We ran PET-MAD corrected by r2SCAN, by classical dynamics at 300 K on LiGaSi2O6 (Pma2) (temperature: 1200) and found that its coefficient of linear thermal expansion (CLTE) at 300 K from MD simulations using a DFT-corrected machine-learning potential is 5.1 ×10⁻⁶ K⁻¹.